Simulation summary

Sr2CaMgO4 (Cmmm) / PBEsol (remark: doubtful: the cell and its end members may not have kept one structure) / alloy formation enthalpy from the Cmmm parent compounds Ca3MgO4 and Sr3MgO4: 58.55 meV atom⁻¹
SrCa2MgO4 (Cmmm) / LDA (remark: doubtful: it includes the strain energy of another functional's geometry) / alloy formation enthalpy from the Cmmm parent compounds Ca3MgO4 and Sr3MgO4: -4.717 meV atom⁻¹